## hydrogenated a-C containing 36 atom % H (C₉₆H₅₄ supercell), reaction C=C + HF → C(F)-CH of one molecule with one C=C bond, at one 1.34 Å bond picked for a low transition state, with the attacked C bonded to 3 C, and the double bond's other C to 1 H and 2 C at angles of 116° and 128° to the bond
r2SCAN+rVV10 results
remark: the glass is a bond-switching model
ZPE correction to the energy of the unreacted molecule next to the bond (relative to the free gas and bare glass): 0.07 eV
ZPE of the transition state minus that of the free gas and the empty glass: 0.00 eV
ZPE correction to the reaction energy (from the gas-phase molecule and pristine glass): 0.15 eV

## borazine adsorbed on α-cristobalite SiO2(101) with 4.9 single silanols per nm², coverage 0.61 per nm², intact
rev-vdW-DF2//r2SCAN+rVV10 results
remark: the same calculation in r2SCAN+rVV10 missed its lab check
energy of adsorption, negative when adsorption is favorable: -0.49 eV

## gas-phase dissociative ionization e⁻ + GaH3(NCMe) → GaH2(NCMe) + H⁺ + 2 e⁻, NCMe: acetonitrile
r2SCAN-D4//ωB97X-D3(BJ) results
remark: not checked against measurements
thermochemical threshold at 0 K: 16.96 eV

## gaseous HfCl(NH2)3⁺, doublet, cation of: triamidochlorohafnium
ωB97X-D3(BJ) results
distance between Hf and Cl: 2.313 angstrom
minimum Hf–N distance between central atom and ligand: 1.988 angstrom
longest Hf–N distance from the central atom to a ligand: 2.097 angstrom
Cl-Hf-N bond angle (min.): 114 °
widest Cl–Hf–N angle: 119 °
smallest N–Hf–N bond angle: 79 °

## diamond-cubic Ge, B_Ge, each chemical potential set to the energy per atom of the pure element
rev-vdW-DF2 with HSE06 band edges results
remark: an unsure finite-size correction; not checked against measurements
defect formation enthalpy with the Fermi energy at midgap: 0.36 eV
most stable charge state with the Fermi level at midgap: -1 e

## amorphous indium gallium zinc oxide with an atomic ratio of In:Ga:Zn = 2:1:1, O atom (neighbours Zn at 1.92 Å (which has 4 O), In at 2.12 Å (5 O), In at 2.14 Å (6 O), In at 2.56 Å (6 O)), non-defective cell, melt-quench realization 2
LAK ΔSCF on r2SCAN geometries results
remark: not checked against measurements; a learned potential made the glass
O 1s core-level shift (CLS) from the mean O binding energy in the pristine film: -0.20 eV

## 6-cation-layer unsupported (001) slab of anatase TiO₂ (space group I41/amd), (2×2) surface cell of 57 Å², 3 NH₃ adsorbed per side
r2SCAN+rVV10 results
remark: not checked against measurements; sensitive to the arrangement of H
effective coordination number (ECN) in cation layer 1, counting from the face with higher E_vac: 4.9
effective coordination number (ECN) in cation layer 2, counting from the face with higher E_vac: 5.9
effective coordination number (ECN) in cation layer 3, counting from the face with higher E_vac: 6.0
effective coordination number (ECN) in cation layer 4, counting from the face with higher E_vac: 6.0
effective coordination number (ECN) in cation layer 5, counting from the face with higher E_vac: 5.9
effective coordination number (ECN) in cation layer 6, counting from the face with higher E_vac: 4.9

## the reaction Ti(CH3CH(CH3)O)2* + H* → Ti(CH3CH(CH3)O)* + CH3CH(CH3)OH* on N/Ti-terminated TiN(100)
RPBE//rev-vdW-DF2 results
barrier height from the separately adsorbed reactants: 2.09 eV